Within DFT-PBEsol, the band of the symmetric C-H stretch of CH3 bonded to Si (3 modes per cell) at the reacting site before the step O-SiMe3* + AlCl3 → O-AlCl2* + SiMe3Cl (earlier: SiMe3(NMe2) binds at O-H and loses NMe2 as HNMe2) on α-cristobalite SiO2(101) with 4.9 single silanols per nm² (1.6 nm² cell) is found to have a mean length of the stretching bonds of 1.104 Å. The band of the O-H stretch of OH bonded to Hf (one mode per cell) at the reacting site before the step O-H* + AlEt3 → O-AlEt2* + C2H6 on hydroxylated monoclinic HfO2(-111), with 2.3 terminal OH and 2.3 bridging OH per nm² (1.3 nm² cell) was studied in r²SCAN+rVV10, where its mean length of the stretching bonds equals 0.961 Å and its Cartesian force constant between the bond's two atoms (along the bond) equals 49.7 eV/Å². Within r²SCAN+rVV10, the band of the N-H stretch of weakly hydrogen-bonded NH bonded to two Si (one mode per cell) at the reacting site after the step N-H* + Hf(NMe2)4 → N-Hf(NMe2)3* + HNMe2 on amorphous Si₃N₄ with surface NH₂ (4.3 nm⁻²) and NH (4.3 nm⁻²) (1.2 nm² cell) (remark: one small patch, and a learned potential made the glass; the product may have lower forms) is found to have a mean length of the stretching bonds of 1.008 Å, a Cartesian force constant between the bond's two atoms (along the bond) of 43.2 eV/Å² and a hydrogen-bond length from H to C of 2.53 Å. The band of the Si-Si stretch of SiH2 bonded to C and Si (mixed with the motion of the slab's own bonds; one mode per cell) at the reacting site after the step SiH3CH3(g) → SiH2CH3* + H* (at the two atoms of one dimer (bare Si and bare Si)) on clean Si₀.₅Ge₀.₅(001)-2×1 slab (2.5 nm² cell) was studied in rev-vdW-DF2 (remark: the product may have lower forms), where its mean length of the stretching bonds equals 2.348 Å. The band of the Al-O stretch of OH bonded to Al and In (one mode per cell) at the reacting site before the step O-H* + O-AlCl2* → (O)2AlCl* + HCl (earlier: AlCl3 monomer binds at O-H and loses Cl as HCl) on amorphous InGaZnO₄ with a surface OH density of 6.9 nm⁻² (1.2 nm² cell) was studied in rev-vdW-DF2 (remark: one small patch, and a learned potential made the glass; other bonds also changed, which the equation doesn't show), where its mean length of the stretching bonds equals 1.801 Å. Within rev-vdW-DF2, the band of the Mo-C stretch of C bonded to three Mo, O and Ru (one mode per cell) at the reacting site after the step Ru(dmbd)(CO)3 → Ru(dmbd)(CO)2* + CO* (dmbd = 2,3-dimethylbutadiene) on bare molybdenum (110) substrate (1.1 nm² cell) (remark: the product may have lower forms) is found to have a mean length of the stretching bonds of 2.182 Å. Within rev-vdW-DF2, the band of the symmetric C-H stretch of CH3 bonded to C (the higher in wavenumber of 2 such; one mode per cell) at the reacting site before the step ZnEt* → Zn* + Et* (earlier: ZnEt2 dissociates at its bond to Et) on bare iridium (111) substrate (1.0 nm² cell) is found to have a mean length of the stretching bonds of 1.105 Å. The band of the antisymmetric W-O stretch of O bonded to Mo and three W (one mode per cell) at the reacting site after the step MoO2Cl* → MoO2* + Cl* (earlier: MoO2Cl2 dissociates at its bond to Cl) on bare tungsten (110) substrate (1.1 nm² cell) was studied in rev-vdW-DF2 (remark: other bonds also changed, which the equation doesn't show; the product may have lower forms), where its mean length of the stretching bonds equals 2.175 Å. The band of the antisymmetric Si-C stretch of CH3 bonded to Si (one mode per cell) at the reacting site after the step O-H* + O-SiMe2(NMe2)* → (O)2SiMe2* + HNMe2 (earlier: SiMe2(NMe2)2 binds at O-H and loses NMe2 as HNMe2) on hydroxyl-covered (0001) face of alpha-Al₂O₃ with 15.3 bridged OH groups/nm² (1.4 nm² cell) was studied in DFT-PBEsol (remark: the product may have lower forms), where its mean length of the stretching bonds equals 1.883 Å. Within rev-vdW-DF2, the band of the antisymmetric C-H stretch of CH2 bonded to C and N (3 modes per cell) at the reacting site after the step Si-H* + Hf(NEt2)4 → Si-Hf(NEt2)3* + HNEt2 on Si(100)-(2×1), with one H on each dimer atom (1.2 nm² cell) (remark: the product may have lower forms) is found to have a mean length of the stretching bonds of 1.111 Å. The band of the antisymmetric Ru-O stretch of O bonded to C and three Ru (mixed with the skeletal bend at Ru bonded to O and 9 Ru; 2 modes per cell) at the reacting site before the step OMe* → H2C=O* + H* (earlier: OMe is adsorbed alone) on bare ruthenium (0001) substrate (1.0 nm² cell) was studied in DFT-PBEsol, where its mean length of the stretching bonds equals 2.137 Å. The band of the Al-F stretch of F bonded to Al and Mo (the lower in wavenumber of 2 such; 3 modes per cell) at the reacting site after the step MoF6 → MoF5* + F* on bare aluminum (111) substrate (1.1 nm² cell) was studied in rev-vdW-DF2 (remark: the product may have lower forms), where its mean length of the stretching bonds equals 1.832 Å.